When Cs2FeO6Sr [Fm-3m, cubic] is calculated with HSE (remark: not the ground state; doubtful), the calculated bandgap energy is 0.58 eV.